DFT results

## AlN (space group Fm-3m, no. 225), -3% biaxial strain in the (110) plane
MEAM (force field) results
lowest optical phonon frequency at Γ (imaginary shown as negative): 452.6 cm-1

## Ge3CO8 (space group C2, no. 5)
MACE-MPA-0 (machine-learned potential) results
lowest optical phonon frequency at Γ (imaginary shown as negative): 72.84 cm-1